First-principles data

According to transition-state theory on r2SCAN+rVV10, the reaction Ru(tmm)(CO)3 → C7H5O3Ru* + H* (by C-H scission; Ru(tmm)(CO)3 = tricarbonyl(trimethylenemethane)ruthenium) at a full inhibitor layer of acetic acid (bound by AcOH → C2H3O2* + ½ H2; 7.6 per nm²) on pristine Ru(0001) (1.57 nm² cell, gas at 10 Pa) (remark: not checked against measurements; from a constrained structure, not a true saddle; the final products' energy is unknown; the inhibitors move aside, over an unknown barrier; with estimated vibrations) has a lg(r$_{net}$ / s⁻¹) per site, competing pathways excluded, T = 150 °C of -61.1, a lg(r$_{net}$ / s⁻¹) per site, competing pathways excluded, T = 250 °C of -49.6 and a lg(r$_{net}$ / s⁻¹) per site, competing pathways excluded, T = 350 °C of -41.8.

According to PBE0-D3(BJ)//ωB97X-D3(BJ), the reaction IrCl(CO)$_3$(g) + e⁻ → Ir(CO)$_3$⁺(g) + Cl⁻(g) + e⁻ (remark: not checked against measurements) has an E$_{th}$ (thermochemical, 0 K) of 8.18 eV.

At the RPBE at r2SCAN's lattice level, a complex of substitutional lanthanum on the aluminum site and a hydrogen interstitial defect in alpha-Al$_2$O$_3$ (space group R$\bar{3}$c) (charge -1, C1 symmetry) shows a mean H–Al distance over 2 neighbors of the defect H atom in a 80-site cell with one k-point of 1.711 Å.

At the r2SCAN-D4/SMD//B3LYP-D4 level, the aqueous cleavage of the Si-As bond of SiH2(OH)-AsH2 (a cluster model of arsenic-doped silicon) by HF (3 further explicit waters, etchant at 1 mol/L, associative path) (remark: this method missed its lab check) shows a Gibbs free energy barrier at 25 °C (largest rise from the reactants or any preceding minimum) of 48.3 kJ mol⁻¹ and a log10 of the pseudo-first-order Eyring rate constant per bond in s⁻¹ at 25 °C and 1 mol/L etchant of 4.3.

At the ωB97M-V//ωB97X-D3(BJ) level, gaseous Ru(OH)3⁺ (triplet, cation of: trihydroxoruthenium) (remark: the singlet is spin-contaminated, so the true gap is probably about twice this) shows a singlet–triplet electronic energy gap (E$_S$ − E$_T$) of 0.29 eV.

According to r2SCAN+rVV10, a surface O atom (bonded to Si; accepting an H bond from N, accepting an H bond from O; 0.4 Å below the adsorbate-free surface's top heavy atom) beside reacted HNEtMe (turned into C3H10N (with H from the slab, with no bond to the surface)) on a-SiO$_2$ with OH coverage of 4.1 nm⁻² (coverage 0.69 per nm²) (remark: one small patch, and a learned potential made the glass; the surface is metastable, as it has a lower form; other products may be lower) has a length of the O–Si bond of 1.58 Å, a hydrogen-bond distance to the H of the donor O–H group of 1.67 Å and a hydrogen-bond distance to the H of the donor N–H group of 1.38 Å.

At the r²SCAN level, substitutional Ir at the Al site of the Σ5 (310)[001] symmetric tilt grain boundary in CsCl-type IrAl (one antisite atom per 0.85 nm²) (remark: not checked against measurements) shows a solute binding energy at the most stable site relative to a substitutional site in bulk IrAl, negative if bound of -1.76 eV.

At the scalar-relativistic LDA level, a free pair of neutral molybdenum and indium atoms (lowest electronic state found, relative to the separate atoms) (remark: not checked against measurements) shows an interaction potential at an internuclear distance of 2.4 Å of -1.255 eV and an interaction potential at an internuclear distance of 2.6 Å of -1.719 eV.

According to r2SCAN + spin-orbit coupling + Boltzmann transport with a constant mean free path, Zr$_3$AlN (space group Cmcm) (r2SCAN structure, axes a < c < b) (remark: not checked against measurements) has a [ρ(B) − ρ(0)]/ρ(0) (orbital, B ⊥ J, mean of three axes, Bλ = 100 T nm) of 1.8 %, a [ρ(B) − ρ(0)]/ρ(0) (orbital, B ⊥ J, mean of three axes, Bλ = 1000 T nm) of 54 %, an orbital contribution to the longitudinal magnetoresistance at Bλ = 100 T nm, averaged over x, y and z of 0.61 % and an orbital contribution to the longitudinal magnetoresistance at Bλ = 1000 T nm, averaged over x, y and z of 13 %.

According to r2SCAN-D4//PBE0-D3(BJ), the gas-phase reaction Ru(acac)3 → Ru(acac)2 + acac (acac: acetylacetonato) (remark: not checked against measurements) has a bond dissociation energy at 298 K (as an enthalpy) of 325.0 kJ mol⁻¹.

According to r2SCAN + T-matrix and Boltzmann transport, substitutional fluorine on the nitrogen site in hexagonal InN (charge +2, no free-carrier scattering, 1e20 defects/cm³) (remark: this method missed its lab check on dopants that give free carriers; the defect's scattering is probably a little low) has an avg. phonon-defect scattering rate (ΔIFC only, f = 0.5 THz) of 0.015 ns⁻¹, an avg. phonon-defect scattering rate (ΔIFC only, f = 1 THz) of 0.31 ns⁻¹, an avg. phonon-defect scattering rate (ΔIFC only, f = 1.5 THz) of 2.5 ns⁻¹, an avg. phonon-defect scattering rate (ΔIFC only, f = 2 THz) of 23 ns⁻¹, an avg. phonon-defect scattering rate (ΔIFC only, f = 3 THz) of 56 ns⁻¹ and an avg. phonon-defect scattering rate (ΔIFC only, f = 4 THz) of 43 ns⁻¹.

At the r²SCAN level, amorphous Al$_2$O$_3$ with one added Ba atom (charge +2, mean over cells' lowest sites) (remark: a learned potential made the glass) shows a Bader charge of Ba of 1.59 e and a total magnetic moment of 0 μB.

At the transition-state theory with Eckart tunneling on ωB97M-V//ωB97X-D3(BJ) level, gas-phase abstraction from SiHCl$_3$ by atomic chlorine to form SiCl$_3$ and HCl (remark: overstated, as the saddle lies below the reactants) shows a log10 P$_{rxn}$ (per collision, T = 100 °C, high-pressure limit) of -1.7, a log10 P$_{rxn}$ (per collision, T = 200 °C, high-pressure limit) of -1.8, a log10 P$_{rxn}$ (per collision, T = 300 °C, high-pressure limit) of -1.8 and a log10 P$_{rxn}$ (per collision, T = 400 °C, high-pressure limit) of -1.9.

According to optB88-vdW, adsorbed TaF$_5$ on the clean (001) surface of C54-TiSi$_2$ (coverage 0.64 per nm², intact) (remark: not checked against measurements; the thin slab distorts; counts from the monomer, though the vapour can be largely dimers; the surface is metastable, as it has a lower form; at best metastable, as a reacted form is lower in r2SCAN+rVV10) has a binding energy to the surface (negative if bound) of -2.50 eV.

At the TASK on r2SCAN geometries level, 4H-SiC (space group P6₃mc) in which Sb replaces 2.08% of the Si atoms (1.0×10²¹ cm⁻³) (periodic array of neutral dopants, site beside 4 C (hexagonal), at the undoped r2SCAN lattice, site symmetry 3m, no spin-orbit coupling) (remark: not checked against measurements; another form is close in energy, and other methods may prefer it) shows a Fermi energy measured from the bottom of the conduction band of 0.380 eV.

According to HSE06-D3(BJ)//r2SCAN+rVV10, the reaction Si-H* + HfCl4 → Si-Cl* + HfHCl3 on Si(100)-(2×1), with one H on each dimer atom (1.18 nm² cell) (remark: not checked against measurements) has an E(adsorbed products) − E(separated reactants) of 0.22 eV, a reaction energy between isolated reactants and isolated products of 1.09 eV and a by-product desorption energy of 0.87 eV.

At the transition-state theory on r2SCAN+rVV10 level, the reaction C5H9O* → C4H9* + CO* at a full inhibitor layer of pivalic acid (bound by tBuCOOH → C5H9O* + O* + ½ H2; 2.6 per nm²) on bare Mo(110) (1.54 nm² cell) (remark: this method missed its lab check on layers' densities and losses; faster ways of decomposing weren't searched; the product can fall back, so it assumes a further step that takes 1 s; the products may lie far above their lowest places) shows a lg(r$_{net}$ / s⁻¹) per site, competing pathways excluded, T = 150 °C of -19.6, a lg(r$_{net}$ / s⁻¹) per site, competing pathways excluded, T = 250 °C of -15.9, a lg(r$_{net}$ / s⁻¹) per site, competing pathways excluded, T = 350 °C of -13.3 and a lg(r$_{net}$ / s⁻¹) per site, competing pathways excluded, T = 450 °C of -11.4.

According to ωB97M-V//ωB97X-D3(BJ), anion fragmentation (Mo(OAc)$_3$⁻ → Mo(OAc)$_2$ + OAc⁻, gas phase) (remark: not checked against measurements) has a ΔE$_{diss}$(0 K) of 1.73 eV.

According to optB88-vdW//rev-vdW-DF2, the reaction Si(CH3)(N(C(CH3)(NCH3))(CH3))* → SiN(C(CH3)(NCH3))(CH3)* + CH3* on Cu(111) (remark: not checked against measurements) has a surface reaction energy ΔE, each adsorbate in its own cell of 0.98 eV.

According to HSE06 on r2SCAN geometries, a Zn atom (bonded to 4 O; 2.60 Å from the defect) at interstitial H (charge +1; as a hydroxyl; nearest metals Zn at 2.5 Å, In at 2.6 Å, Zn at 2.6 Å, Zn at 2.6 Å and Zn at 2.6 Å) in amorphous In-Zn oxide (In:Zn = 1:3) (remark: such values missed their lab check; a learned potential made the glass) has a ⁶⁷Zn quadrupolar coupling constant C_Q of 24.3 MHz.

At the harmonic transition-state theory on RPBE//rev-vdW-DF2 level, the reaction Ru(acac)3* → Ru(CH3C(O)CC(CH3)O)(acac)2* + H* on Al-terminated RuAl(100) (acac: acetylacetonate) (remark: a much lower path may exist) shows a log10(k$_f$/s⁻¹) at 200 °C of -18.7, a log10(k$_f$/s⁻¹) at 300 °C of -13.5, a log10(k$_f$/s⁻¹) at 400 °C of -9.9 and a log10 of the reactive sticking coefficient at 300 °C of -27.9.

At the r²SCAN level, wurtzite-type GaN with lithium substituted on 12.5% and hafnium on 25% of the cation sites (stress-free, one quasi-random Ga30Hf12Li6N48 cell) (remark: not checked against measurements) shows a stiffened longitudinal acoustic velocity along c of 5.44 km/s.

At the HSE06-D3(BJ)//r2SCAN+rVV10 level, the reaction Zn(CH3COO)* + F* + CH3COOH(g) → Zn(CH3COO)2* + HF(g) at a top Zn atom (originally bonded to 4 F and 1 O) on fluorinated w-ZnO(10$\bar{1}$0) (11.9 F/nm²) (1.34 nm² cell) (remark: not checked against measurements; the surface is metastable, as it has a lower form) shows a ligand uptake energy (negative = exothermic) of -0.91 eV.

At the harmonic transition-state theory on r2SCAN+rVV10//rev-vdW-DF2 level, surface decomposition of SiHBr$_2$* to SiBr$_2$* + H* on the Si termination of NbSi$_2$(10$\bar{1}$2) (remark: the same calculation in rev-vdW-DF2 missed its lab check on barriers) shows a log10(k$_f$/s⁻¹) at 200 °C of 11.3, a log10(k$_f$/s⁻¹) at 300 °C of 11.6, a log10(k$_f$/s⁻¹) at 400 °C of 11.9 and a common logarithm of the rate constant of the back reaction in s⁻¹ per site, at 300 °C and unit coverages of 8.4.

At the PBEsol (partly with r2SCAN force constants) + T-matrix level, a vacancy on In's site in zinc-blende InAs (space group F-43m) (charge -3) (remark: not checked against measurements; the defect's scattering is probably a little low; a weak resonance can come from the cell's size; from a small supercell, whose images affect the defect strongly; the host's gap nearly or wholly closes in this functional; a lower structure may have been missed; this charge state may not be the stable one) shows a ν$_{res}$ for phonon scattering of 2.2 THz.

According to r2SCAN on HSE06 geometries, N on O's site next to a vacancy of O in HfO2 (space group Pca21) (charge 0, spin 1/2, on the O site with 3 Hf at a mean 2.10 Å and the O site with 4 Hf at a mean 2.18 Å, about C1 symmetry, nucleus: O with 3 Hf at 2.06 to 2.15 Å, 2.1 Å from the atom with the most spin) (remark: the electron may be partly the host's own; in a test radical the isotropic part was over 25% off the all-electron value) has an a$_{iso}$(¹⁷O) of -13.1 MHz and an anisotropic ¹⁷O hyperfine coupling constant b (A∥ = a + 2b) of -3.53 MHz.

At the r2SCAN+rVV10 level, the reaction SiH2(NEt2)2 → SiH(NEt2)2* + H* (SiH2(NEt2)2 = bis(diethylamino)silane) at a full inhibitor layer of (dimethylamino)trimethylsilane (bound by SiMe3(NMe2) → SiC5H14N* + ½ H2; 2.0 per nm²), less one molecule per cell, on pristine W(110) (1.48 nm² cell) (remark: not checked against measurements) shows a transition-state energy relative to the separated reactants of -3.63 eV, an E$_a$ from the adsorbed state of 0.02 eV, a ΔE$_{TS}$, inhibited minus uninhibited surface, each at its best site of 0.32 eV and an E(adsorbed products) − E(separated reactants) of -3.88 eV.

At the RPBE ΔSCF on r2SCAN+rVV10 geometries level, a surface Ti atom (bonded to 5 N, and to C of the adsorbate; level with the adsorbate-free surface's top heavy atom) beside intact adsorbed CO on clean TiN(100) (coverage 0.86 per nm²) (remark: its lab check passed, but had no case like this; its calibration, in a metal, may not carry over) shows a Ti 2p3/2 BE (vs. E$_F$, one-point calibration to experiment) of 454.61 eV.

According to ωB97X-D3(BJ), gaseous SnMe3(O2CH) (name: (formato)trimethyltin) has a distance from the tin centre to a ligand carbon atom of 2.116 Å, a shortest center-to-ligand Sn-O distance of 2.065 Å, a longest Sn–O distance from the central atom to a ligand of 2.849 Å, a smallest C–Sn–C bond angle of 113 degrees, a largest ∠C–Sn–C of 118 degrees and a smallest C–Sn–O valence angle of 81 degrees.

At the RPBE at r2SCAN's lattice level, a complex of an arsenic-on-gallium antisite defect and substitutional oxygen on the arsenic site in zincblende GaAs (charge -1, Cs symmetry, local vibrational mode: the 2nd highest of 2) (remark: may depend on the cell's size and k-points) shows a harmonic wavenumber of 336 cm-1.

At the PBE0-D3(BJ) on r2SCAN+rVV10 geometries level, the reaction Si-CH3 + HF → Si-F + CH4 of one molecule with one Si-CH3 bond in porous OSG low-k dielectric (SiCOH) with Si:CH3 = 3:2 (represented by Si$_{27}$C$_{18}$O$_{45}$H$_{54}$) (at one 1.84 Å bond picked as typical, with the attacked Si bonded to 3 O and 1 C, and the leaving C to 3 H and 1 Si at angles of 111°, 111° and 111° to the bond) (remark: barely checked against measurements; the glass is a bond-switching model; probably about 0.2 eV too low, to judge by coupled cluster on molecules) shows a transition-state energy relative to the gas-phase molecule and pristine glass of 1.61 eV and a transition-state energy above the molecule's lowest state beside the bond of 1.77 eV.

At the RPBE level, a Si dangling bond (backed by two Si and one Ge, a centre of the Pb family) near the interface of SiO$_2$ on Si$_{0.75}$Ge$_{0.25}$(001) strained to the silicon lattice (0.9 Å into the Si0.75Ge0.25 from interface 1, total charge 0, reaction: Si-H + H′2 → Si-H′ + HH′) (remark: one path at one site in one model; the same calculation in HSE06 missed its lab check) shows a reactant-state energy measured from the neutral passivated site and a gas-phase H$_2$ molecule at infinite separation of 0.36 eV, an energy at the top of the reaction barrier, taking the isolated uncharged passivated site plus H$_2$ in vacuum as zero of 2.76 eV and a FS energy vs. lone neutral passivated center and H$_2$(g) of 0.49 eV.